Simulation summary

RbK2Mn2F7 (space group I4/mmm, tetragonal) | DFT-r2SCAN (remark: not the ground state) | calculated Eg 2.26 eV
GdYPt2Sb2 (space group R3m, rhombohedral) | PET-OMat-S (machine-learned potential) | formation energy per atom -1.19 eV per atom
TiFe3 (space group P4/mmm, tetragonal) | LAK (remark: doubtful: it includes the strain energy of another functional's geometry) | formation energy per atom 0.03 eV per atom
ScPb2TaO6 (space group Amm2, orthorhombic) | DFT-PBEsol | longest center-to-vertex distance in the Sc coordination polyhedron 2.130 angstrom
InGaSb2 (space group Pmc21) | DFT-PBE (remark: doubtful) | ΘD (elastic) 209.6 K
BN (space group P-6m2, hexagonal), -2.4% biaxial strain in the (0001) plane, other dimensions held | DFT (LDA) | lowest zone-centre optic mode frequency (negative when imaginary) 42.33 cm^-1
TaSbSe5 (space group I4mm) | DFT-PBEsol | calculated density 3.700 g/cm3 | avg. NN distance rNN 2.487 angstrom | unit-cell parameter a 6.501 angstrom | c 14.81 angstrom | Se-site bond length averaged over the 2 nearest neighbours 2.625 angstrom
Lu2ScTl9 (space group P-3m1) | PET-OMAD-S (machine-learned potential) | formation energy per atom -0.18 eV per atom
Sr3GeSe (space group P3m1, trigonal) | GLLB-SC (remark: doubtful) | reciprocal of the direction-averaged inverse hole effective mass 0.659 m₀
YSc2In2N5 (space group R3m) | DFT-PBE | conduction-band effective mass 0.36 m₀
Cu2GaAlO4 (space group P-3m1, trigonal) | DFT-PBEsol | Voigt–Reuss–Hill shear modulus 70.71 GPa | Young's modulus (Voigt–Reuss–Hill average) 186.8 GPa | elastic modulus C11 267.8 GPa | elastic modulus C12 82.45 GPa | elastic modulus C13 102.6 GPa
Lu2InGaO6 (space group P-3m1, trigonal) | vdW-DF-C09 | reciprocal of the direction-averaged inverse hole effective mass 0.468 m₀